Simulation summary

Rb2NiAuO4 (space group Cm); HSE06; calculated E_g (direct): 2.70 eV; calculated band gap including spin-orbit coupling: 2.65 eV
NbCa3N3 (space group No. 63); r²SCAN; calculated E_g (direct): 0.93 eV
RbNa3Pa4S12 (space group Im-3); HSE06; calculated E_g (direct): 2.72 eV; calculated band gap including spin-orbit coupling: 2.48 eV; calculated smallest direct gap including spin–orbit coupling (SOC): 2.50 eV
Na2CdO2 (space group P21/c); HSE06; calculated E_g (direct): 2.29 eV; calculated band gap including spin-orbit coupling: 2.27 eV
LaCeF6 (space group Amm2); HSE06; calculated E_g (direct): 4.80 eV
NpCl3F (space group C2/m); HSE06; calculated E_g (direct): 3.13 eV
PtK2RbO4 (space group No. 119); HSE06; calculated E_g (direct): 2.06 eV
C16H17N3O3 (space group No. 2); HSE06; calculated E_g (direct): 4.56 eV; calculated band gap including spin-orbit coupling: 4.53 eV
BaPdO5As (space group No. 15); HSE06; calculated E_g (direct): 1.49 eV
Ti3ScMg2S8 (space group No. 166); HSE06; calculated E_g (direct): 1.69 eV
SnHfF6 (space group No. 13); r2SCAN+rVV10; calculated E_g (direct): 4.42 eV; calculated band gap including spin-orbit coupling: 4.37 eV
CuTcCl6 (space group C2/m); HSE06; calculated E_g (direct): 2.15 eV